PW6B95-D3(BJ)//ωB97X-D3(BJ) predicts that the bimolecular gas-phase exchange Rh(CH3)2Cl + Al(CH3)3 → Rh(CH3)3 + Al(CH3)2Cl (remark: not checked against measurements) has a ΔH of reaction at 298 K of -89.8 kJ mol⁻¹. RPBE//r2SCAN+rVV10 gives the etch step (*Ge)(*GeH)2GeF + HF(g) + NH3(g) → (*GeH)2GeF2 + *GeH + NH3(g) (HF breaking the Ge-Ge back bond, with NH3 as the proton's relay) on (110)-oriented germanium in which every top surface atom carries one H atom (simulation cell of 1.36 nm²) (remark: not checked against measurements) a pre-reaction coadsorption energy of the two molecules (negative values indicate binding) of -0.60 eV, a reaction energy from separated reactants to separated products of 0.17 eV, an energy of the adsorbed products relative to the separated reactants of 0.14 eV and a desorption energy of the gas-phase product of 0.03 eV. PBE0-D3(BJ)/SMD//B3LYP-D4 gives Si–N bond cleavage in SiF3-NHSi(NH2)3 (silicon nitride cluster model) via acid hydrolysis with aqueous H3O⁺ (extra explicit waters: 3, etchant: 1 M, mechanism: associative) (remark: this method missed its lab check) a TS4 Gibbs energy ΔG referenced to the separate reactants at 25 °C (Si–N bond rupture) of -28.6 kJ mol⁻¹ and a product-complex free energy at 25 °C, referenced to the free reactants of -65.5 kJ mol⁻¹. LAK on r2SCAN geometries gives a Zn atom (bonded to 4 O at 1.93 to 2.02 Å) in a-GaZnO (Ga:Zn = 2:1) (quenched, defect-free, sample ID 3) (remark: such values missed their lab check; a learned potential made the glass) a ⁶⁷Zn NQCC (C_Q) of 24.1 MHz. HSE06 hybrid DFT predicts that interstitial H in amorphous In-Zn oxide (In:Zn = 1:5) (mean over 15 sites with 3 Zn around the hydroxyl's O) (remark: a learned potential made the glass; not checked against measurements) has a minimum single-hop proton migration barrier to another O, q = +1 of 0.60 eV. DD-PBE0 on HSE06 geometries gives W on Hf's site next to interstitial O in HfZrO4 in Pc (polar orthorhombic phase, Hf and Zr in alternate (001) planes, charge -2, spin 1, about C1 symmetry, nucleus: Zr with 8 O at 2.06 to 2.87 Å, 3.51 Å from the atom with the most spin) (remark: hardly checked against measurements for such a metal; the isotropic part lacks core polarization) an axial hyperfine parameter b of ⁹¹Zr (defined by A∥ = a + 2b) of -0.31 MHz. transition-state theory with Eckart tunneling on CCSD(T)//ωB97X-D3(BJ) gives Ta(CH3)3Cl2 + GeH2 → Ta(GeH2CH3)(CH3)2Cl2 (insertion, gas phase) (remark: the same calculation in ωB97M-V missed its lab check on rates; part of the path wasn't followed, so the barrier may be higher; overstated, as the saddle lies below the reactants; may be far slower at low pressure; its basis overbinds saddles with such heavy atoms, so the barrier is probably too low) a log₁₀[k∞(100 °C)/(cm³ molec⁻¹ s⁻¹)] of -12.3, a log₁₀[k∞(200 °C)/(cm³ molec⁻¹ s⁻¹)] of -12.6, a log₁₀[k∞(300 °C)/(cm³ molec⁻¹ s⁻¹)] of -12.7 and a log₁₀[k∞(400 °C)/(cm³ molec⁻¹ s⁻¹)] of -12.8. DFT-LDA predicts that wurtzite-type GaN with iron substituted on 4.17% of the cation sites (unstressed, disorder represented by a single Ga46Fe2N48 quasirandom cell) (remark: not checked against measurements) has a clamped static relative permittivity perpendicular to the c axis of 10.15 and a static dielectric constant along c at fixed strain of 11.19. r2SCAN+rVV10 gives a substrate-free ZrO2 film 6 cation layers thick, cut parallel to the (111) plane of the monoclinic P21/c crystal (bare, doped with 1 La for Zr and 1 interstitial H per 49 Å² cell, dopants in the middle layers) (remark: not checked against measurements) an average ECN of La of 6.7, an average bond length d_avg at the La site of 2.375 Å, an average Bader effective charge of La of 2.15 e, a minimum separation d_min between lanthanum and hydrogen atoms of 3.99 Å and a change in bond vectors far from the dopant atoms (mean) of 0.04 Å. ωB97X-D3(BJ) gives gaseous Ni(EtCp)(HCOO) an electric dipole magnitude of 1.57 D. r2SCAN+rVV10 gives the reaction O-ZnMe* + O3 → O-Zn(OOOMe)* (oxidant's insertion; following O-H* + ZnMe2 → O-ZnMe* + CH4; the grafted Zn is bonded to one O of the surface) on alpha-cristobalite SiO2 (101) surface, single silanol coverage 4.9 /nm² (A = 1.63 nm² per surface cell) (remark: its electronic state is in doubt; the surface has already gained unpaired spins) a zero-point vibrational energy (ZPVE) correction to the barrier height, measured from the adsorbed state of 0.01 eV and a change in the pre-reaction adsorption energy on including ZPE of -0.01 eV. r2SCAN+rVV10 on r2SCAN geometries predicts that an extra Mg atom in amorphous Ta3N5 (charge +2, Fermi level at mid-gap, mean over cells' lowest sites) (remark: not checked against measurements; a learned potential made the glass; the glass settled further in some cells) has an E_sol vs. bulk Mg of -3.69 eV and an incorporation energy relative to an isolated Mg atom of -5.51 eV. rev-vdW-DF2//r2SCAN+rVV10 gives the reaction O(surface) + F2(g) → 2 F(surface) + 1/2 O2(g) on α-Al2O3(1-102) (initially bare) after replacement of 0.8 O/nm² with 2 F per O (surface area of 1.22 nm² per cell) (remark: not checked against measurements) an avg. reaction energy, zero to current coverage of -4.97 eV. detailed balance with unit sticking on optB88-vdW//rev-vdW-DF2 predicts that Al(C2H5)Br2 adsorbed on Al-terminated D023-ZrAl3(110) (remark: the same calculation in rev-vdW-DF2 missed its lab check on binding energies) has a log10(kd/s⁻¹) for desorption at 200 °C of -3.8, a log10(kd/s⁻¹) for desorption at 300 °C of -0.1 and a log10(kd/s⁻¹) for desorption at 400 °C of 2.5. HSE06 hybrid DFT predicts that an O atom (bonded to 3 Al at 1.78 to 1.89 Å; 2.9 Å from the defect's centre; 5.3 Å into the amorphous Al2O3 from the other interface) at an O vacancy with added Cl (charge +1; 5.2 Å into the amorphous Al2O3 from the interface) in a stack of amorphous Al2O3 film on amorphous InGaZnO4 (remark: one small model of the interface) has a ground-state intrinsic atomic orbital charge q_IAO of O of -0.88 e. r2SCAN+rVV10 gives vacancy-compensated Ho-doped ZrO2 (monoclinic, P21/c) with 12.5% Ho on cation sites and 3.12% vacancies on O sites (unstressed, disorder represented by a single Zr28Ho4O62 quasirandom cell) a Z*(Ho), mean of 3.94 e, a Z*(Zr), mean of 5.23 e and a Z*(O), mean of -2.62 e. r2SCAN meta-GGA predicts that a germanium vacancy (V_Ge) in the vicinity of the Ge(001)-Al2O3 interface (Ge region, 4.7 Å from its upper (001) boundary with Al2O3 (interface no. 1), 4 Ge in the site's first coordination shell) (remark: one site in one model; shallow levels aren't counted) has a stable defect charge state q from VBM to CBM of Ge of -2 e. ωB97M-V/SMD//B3LYP-D4 predicts that the aqueous reaction NH2OH + SiH2(OH)(SiH3) → SiH2(OH)(ONH2) + SiH4 (undissociated molecules at 1 mol/L in pure water, no explicit solvent) (remark: checked against only a few measurements) has a ΔG of reaction (25 °C) of -108.1 kJ mol⁻¹ and an electronic reaction energy of -106.5 kJ mol⁻¹. RPBE//r2SCAN+rVV10 gives the reaction La* + Cl* + iPrOH(g) → La(OiPr)* + HCl(g) at a top La atom (originally bonded to 8 Cl) on (10-10) LaCl3 (surface area of 1.96 nm² per cell) (remark: not checked against measurements) a ΔE_rxn for the ligand-uptake step of 0.79 eV. harmonic transition-state theory on rev-vdW-DF2 predicts that the reaction MoCp2Cl2* → MoCpCl2* + (Cp)* on Mo(110) precovered with 3.4 C2H5 per nm² (in-plane cell area 1.75 nm²) (remark: this method missed its lab check on clean surfaces' barriers; any barrier to entering the layer is left out; only an estimate, as no saddle converged; may be too fast, as any rise to the separated fragments isn't counted) has a log₁₀ of the reaction probability per gas-surface collision at 300 °C, without blocking by the layer of 0.0. RPBE on r2SCAN geometries predicts that Rh vacancy diffusion in RhAl in Pm-3m, no. 221 (diffusion of the material's own atoms) (remark: not checked against measurements; activation energies built on it missed their lab check) has a 3D migration barrier of 3.17 eV. HSE06 on r2SCAN geometries gives an H atom (neighbours In at 1.82 Å (which has 5 O); nearest O at 2.61 and 2.76 Å) at an O vacancy holding one H (charge -1; as H on metal; the missing O was bonded to 3 In; nearest metals In at 1.7 Å, In at 1.9 Å, In at 2.3 Å, Zn at 3.0 Å and In at 3.8 Å) in a-InZnO (In:Zn = 5:1) (remark: such values missed their lab check, which had only other elements; a learned potential made the glass; it may ionize in a larger cell; metals trap two of the electrons, and in HSE06 such forms are almost never as stable as charge +1) a ²H quadrupolar coupling constant (C_Q) of 0.043 MHz and an asymmetry parameter η of the electric field gradient tensor of 0.03. r2SCAN meta-GGA predicts that a near-interface V_O–H complex for SiO2 on Si0.5Ge0.5(001) pseudomorphically strained to Si (Si0.5Ge0.5 side of interface 1, d = 0.3 Å) (remark: one site in one model; not checked against measurements) has a defect passivation energy with a reservoir of H2 molecules and a mid-gap Fermi level in Si0.5Ge0.5 (negative for an exothermic reaction) of 0.47 eV. r2SCAN+rVV10 predicts that WS2 in P63/mmc, no. 194 (2H phase, sheared along [1-100] on (0001), remaining stresses zero) has a relative volume change at 1.4% shear strain of 0.0 %, a relative volume change at 2.4% shear strain of 0.1 %, a relative volume change at 3% shear strain of 0.2 %, a relative volume change at 3.5% shear strain of 0.3 %, a relative volume change at 4.4% shear strain of 0.4 % and a relative volume change at 5.2% shear strain of 0.6 %.